DFT results

CuInAl$_3$GaO$_8$ [R3m]; r²SCAN; volume: 10.1 Å^3/atom
ordered Rb$_{0.5}$K$_{0.5}$AgSe [P4mm]; r²SCAN (remark: doubtful); average high-frequency dielectric constant: 5.474; zero-frequency electronic refractive index (directional average): 2.340
Sc$_2$Hf$_2$O$_7$ [Fd-3m]; r2SCAN+D3(BJ) (remark: without LO-TO splitting); highest phonon wavenumber at q = 0 (without LO–TO splitting): 833 1/cm
ordered Na$_{0.5}$Li$_{0.5}$SnF$_3$ [R3]; PET-MAD-S 1.6 (machine-learned potential); volume: 15.4 Å^3/atom